Nb2AsP (space group Pc, No. 7) was studied in DFT (r2SCAN) (remark: without LO-TO splitting), where its highest Γ-point phonon frequency equals 365 cm^-1.
Within DFT (r2SCAN), SrMgCdN2 (space group I4mm, No. 107) is found to have a mean atomic volume of 17.4 A^3/atom.